Calculated properties

* LiAl(CO3)2 in R-3, rhombohedral, compare: mixture: PBE against the same mixture PBE energy relative to the mixture of competing phases 1 meV/atom
* NiPtSn2 in P-3m1, trigonal: DFT (r2SCAN) calculated bandgap 0.00 eV
* Y3CNF2 in R-3m: DFT (r2SCAN) mass per unit volume 5.31 g/cm3, decomposition energy ΔE_d (compound minus competing phases) 38 meV/atom, cohesive energy per atom 6.24 eV/atom
* ZnTe grown in a hydrogen ambient (10^−1 bar, 1000 °C, anion share 0.3) with P at a doping level of 10^20.2 cm⁻³ and given a post-growth anneal at 500 °C: VASP (PBEsol with hybrid band edges) log10 of the hole concentration in cm⁻³ 20.07, log₁₀(solubility/cm⁻³) 19.32, μ − μ_sat 0.434 eV
* Ga17In19N36 (10 nm thick) with Ba-O defects: VASP (PBE+U) defect level above the VBM 0.6001 eV, nonradiative electron capture barrier 0.180 eV, log₁₀ of the Shockley-Read-Hall (SRH) carrier lifetime -8.61 s
* CsRhPtPb2 in C2/m, monoclinic: DFT-PBE formation energy from the elements -0.16 eV/atom
* SrBi2O6 in P-31m, trigonal: DFT (r2SCAN) mass per unit volume 6.92 g/cm3, decomposition energy ΔE_d (compound minus competing phases) 21 meV/atom, cohesive energy per atom 4.09 eV/atom
* B2 YIr: DFT-PBE mass per unit volume 11.56 g/cm3, decomposition energy ΔE_d (compound minus competing phases) 2 meV/atom, cohesive energy per atom 6.55 eV/atom, DOS at the Fermi level 0.46 per eV per atom
* VRe2Si2 in I4/mmm: DFT-PBEsol formation energy from the elements -0.46 eV/atom
* ReIr in Pmma, orthorhombic, (001) surface plane: DFT-PBE γ_surf 2.91 J/m^2
* BaLa2C6 in Fmmm, orthorhombic, (100) surface plane: r2SCAN+rVV10 work function Φ 2.30 eV
* Zr3I2Cl in Cm, monoclinic: optB86b-vdW calculated bandgap 0.00 eV
* K3Mg2F7 in I4/mmm, tetragonal: DFT (r2SCAN) formation energy from the elements -3.47 eV/atom
* Ga15AlO16(OH)16 in P2: DFT (r2SCAN) formation energy from the elements -1.74 eV/atom
* AgOF in P2_1/c, monoclinic: r2SCAN+D4 mass per unit volume 6.00 g/cm3, decomposition energy ΔE_d (compound minus competing phases) 200 meV/atom
* HfTi4Te4 in I4/m, tetragonal: DFT (r2SCAN) mass per unit volume 7.34 g/cm3, decomposition energy ΔE_d (compound minus competing phases) 10 meV/atom, cohesive energy per atom 4.55 eV/atom, DOS at the Fermi level 0.75 per eV per atom